formula  symmetry  system  theory  remark  result
hydroxylated hexagonal La$_2$O$_3$(0001) with a surface OH concentration of 10.0 × 10¹⁴ cm⁻²  -  B atom (in B2H6; bonded to 3 H, and to O of the surface) of reacted B2H6 (rearranged), at a coverage of 0.83/nm²  r²SCAN on r²SCAN+rVV10 geometries  one of several forms of this termination; the surface is metastable, as it has a lower form; other products may be lower  ground-state Bader charge of B 1.97 e
β-Si$_3$N$_4$(0001) (6.0 NH$_2$/nm², 6.0 NH/nm²)  -  B atom (in BClH3N2; bonded to N and Cl, and to N of the surface) of the adsorbed product of the step N-BCl2* + N2H4 → N-BCl(NHNH2)* + HCl (earlier: BCl3 binds at N-H and loses Cl as HCl), at a coverage of 0.67/nm²  r²SCAN on r²SCAN+rVV10 geometries  the product may have lower forms  ground-state Bader charge of B 2.17 e; final-state Bader charge of B, including the core-hole charge 1.27 e; number of electrons gained by the adsorbate on core-hole formation from Bader analysis, which overestimates the charge transfer 0.71
fluorinated monoclinic HfO2(001), with 7.6 bridging F per nm²  -  B atom (bonded to 3 Cl, and to O of the surface) of intact adsorbed BCl3, coverage 0.95 per nm²  r²SCAN on r²SCAN+rVV10 geometries  one of several forms of this termination; the surface is metastable, as it has a lower form; partly dissociated, with a bond stretched by over 18%  ground-state Bader charge of B 2.12 e; final-state Bader charge of B, including the core-hole charge 0.99 e; number of electrons gained by the adsorbate on core-hole formation from Bader analysis, which overestimates the charge transfer 0.44
Hf  P63/mmc  B migration by the interstitial mechanism, at the highest saddle for diffusion within the (001) plane, B next to 6 Hf  r²SCAN  -  q$_{Bader}$(B) -2.04 e; boron atomic volume V from Bader partitioning 15.8 Å³
orthorhombic MoN  Pnma  B trapped at a vacancy of Mo, B coordinated by 3 N  r²SCAN  -  q$_{Bader}$(B) 2.07 e; boron atomic volume V from Bader partitioning 2.4 Å³
cubic Cu  Fm$\bar{3}$m  cleavage through a sheet of interstitial B in the (111) plane, 4.52 B atoms/nm² (1 per 4 primitive surface cells), charge-neutral supercell, cleaved between atomic layers 2.06 Å apart, B on the relaxed cleavage surface  r²SCAN  -  q$_{Bader}$(B) -0.23 e
one additional B atom incorporated in an amorphous Al$_{60}$Ti$_{40}$ matrix  -  in one cell, at the most stable site, with nearby atoms Al 2.18, Al 2.23, Ti 2.34, Ti 2.38, Ti 2.41, Al 2.42, Ti 2.42, Al 2.44 Å away  r²SCAN  a most stable site has a host atom moved to another place, and a lower one may have been missed; a learned potential made the glass  partial charge on boron from Bader analysis -2.94 e; estimated partial volume per B atom -6.5 Å³; B-induced change in total cell magnetization -1.15 μB; maximum host-atom displacement (Al atom) 1.65 Å
h-BN  P63/mmc  Si on B's site next to Si on B's site, at the measured lattice, charge 0  r²SCAN  -  Bader effective charge of an individual B atom at a distance of 2.9 Å from the defect center 1.71 e; Bader effective charge of an individual N atom at a distance of 3.0 Å from the defect center -2.29 e; Bader effective charge of an individual B atom at a distance of 3.1 Å from the defect center 2.21 e; B Bader charge (mean of 2 atoms, 3.3 Å from defect centre) 2.22 e; Bader effective charge of an individual N atom at a distance of 3.3 Å from the defect center -2.20 e; Bader effective charge of an individual B atom at a distance of 3.4 Å from the defect center 2.22 e
4H-SiC  -  boron–arsenic complex (BSi–AsSi), 4H polytype, charge 0, on the Si site with 4 C at 1.88 to 1.89 Å and the Si site with 4 C at 1.89 to 1.90 Å, atom: B with 4 C at 1.76 to 1.77 Å, part of the defect  r²SCAN  -  ground-state Bader charge of B 1.72 e
Ag  Fm-3m  interstitial B at the coherent twin boundary on (111)  r²SCAN (VASP)  -  Bader charge of B at the lowest-energy site in the fault 0.0 e; closest boron–silver contact at the energetically preferred site inside the fault 2.182 Å; Bader charge on B in the bulk-like region far from the fault 0.0 e; smallest boron–silver separation well away from the fault 2.180 Å; relaxation volume far from the fault 5.2 Å³